Simulation summary

We ran r2SCAN on Ca1 In4 Ru1 in Cmcm and found that its resistivity × MFP, worst axis is 21.1 ×10⁻¹⁶ Ω m².
We ran r2SCAN on Pd1 Pt2 Sc4 Zn1 in R-3m and found that its resistivity × MFP, worst axis is 12.8 ×10⁻¹⁶ Ω m².
We ran r2SCAN on Fe1 Ru1 V4 in P4/mmm and found that its resistivity × MFP, worst axis is 15.1 ×10⁻¹⁶ Ω m² and its transport spin polarization Pt is 5 %.
When Al1 Ir5 Nb4 in P4/mmm is calculated with r2SCAN, the resistivity × MFP, worst axis is 13.1 ×10⁻¹⁶ Ω m².
We ran r2SCAN on Sc2Au3Zn5 in Cmc21 and found that its resistivity × MFP, worst axis is 54.5 ×10⁻¹⁶ Ω m².
We ran r2SCAN on ordered Ti2In2.5Al0.5 in P4/m and found that its resistivity × MFP, worst axis is 40.8 ×10⁻¹⁶ Ω m².
We ran r2SCAN on Ag1 Au2 Ba8 N1 in Cmmm and found that its resistivity × MFP, worst axis is 52.4 ×10⁻¹⁶ Ω m².
We ran r2SCAN on Ag3 Al5 Sr2 in Ibam and found that its resistivity × MFP, worst axis is 18.9 ×10⁻¹⁶ Ω m².
We ran r2SCAN on ordered Hf0.5Ti0.5Pd7 in P4/mmm and found that its resistivity × MFP, worst axis is 14.1 ×10⁻¹⁶ Ω m².
When Ni2 Sc1 Th2 in P4/mbm is calculated with r2SCAN, the resistivity × MFP, worst axis is 19.2 ×10⁻¹⁶ Ω m².
When Au4 Ga1 In2 in Cmcm is calculated with r2SCAN, the resistivity × MFP, worst axis is 20.5 ×10⁻¹⁶ Ω m².
We ran r2SCAN on Ba5 Bi1 Ga2 in I4/mcm and found that its resistivity × MFP, worst axis is 154 ×10⁻¹⁶ Ω m² and its transport spin polarization Pt is 7 %.